DFT results

| formula | space group | functional | permittivity at 633 nm (ε1) | permittivity at 633 nm (ε2) |
|---|---|---|---|---|
| orthorhombic YSc₂NiCu₂Al₃ | #38 | r²SCAN | -1.2 | 18 |
| rhombohedral Hf₄ZnC₂N | #166 | r²SCAN | 5.4 | 16 |
| YIrC | P42/mmc | r²SCAN | -1.3 | 16 |
| tetragonal LaBiS | #129 | r2SCAN+rVV10 | 3.2 | 5.3 |
| monoclinic Rh₂IrAl₈ | #8 | r²SCAN | 3.7 | 14 |
| cubic ScZrNiRu | #216 | r²SCAN | 2.1 | 15 |
| orthorhombic Ti₇As₂S₂ | #44 | r²SCAN | 0.70 | 22 |
| Sr2PtZn3Ga4 | P-4m2 | r²SCAN | -12 | 14 |
| SrNiZnGa | R3m | r²SCAN | -4.0 | 8.8 |
| rhombohedral SnBiP₂ | #166 | r²SCAN | -27 | 51 |
| La2Cu4GaAl3 | P-4m2 | r²SCAN | -2.2 | 13 |
| hexagonal CaNi₃Ga₂ | #191 | r²SCAN | -9.8 | 9.8 |